Simulation summary

## Ta4GaC3 (P63/mmc)
r²SCAN results
bulk modulus B$_0$: 254 GPa

## RhSn$_{11}$Ge$_3$SbO$_{32}$ (C2/m, monoclinic)
r²SCAN results
modulus of rigidity: 101 GPa
Young's modulus of elasticity: 261 GPa

## AlTaN2 (P63mc), (11-20) surface
r²SCAN results
E$_{surf}$: 2.0 J m-2

## UPt$_3$ (P6$_3$/mmc, hexagonal)
GGA-PBEsol results
modulus of rigidity: 56 GPa
Young's modulus of elasticity: 154 GPa

## BaSrAs (R$\bar{3}$m, rhombohedral), (0001) slab, another cut
r²SCAN+rVV10 results
E$_{surf}$: 0.3 J m-2

## BaSrC$_3$ (P$\bar{1}$, triclinic)
r²SCAN+rVV10 results
modulus of rigidity: 27 GPa
Young's modulus of elasticity: 70 GPa

## ZnGeF$_6$ (R$\bar{3}$, rhombohedral)
HSE results
calculated band gap: 7.3 eV

## Mg$_3$ZnInGa$_7$Te$_{16}$ (P$\bar{4}$, tetragonal)
r²SCAN results
V/N: 33 Å³/atom